The point defect P_S in ordered Hg0.5Zn0.5C2N2S2 in P1 (substitution level 1/8) was studied in HSE, where its calculated HOMO-LUMO gap equals 1.929 eV, its net spin magnetic moment per cell equals 1 μB and its maximum local spin moment equals 0.366 μB.

Within MACE-MPA-0 (machine-learned potential), CaIr2O6 in P-31m is found to have a lowest optical-branch frequency at the BZ center (negative for an imaginary mode) of 127.6 cm^-1.

Cd6S2Se3Te in P3m1 was studied in PBE0-1/3, where its calculated width of the largest electronic gap close to EF equals 1.938 eV and its calculated HOMO-LUMO gap equals 1.938 eV.

Within SCAN+rVV10, VMoFe2(110) in P4/mmm (7.7 Å slab) (remark: doubtful: it includes the strain energy of another functional's geometry) is found to have a γ_surf of 3.42 J m⁻².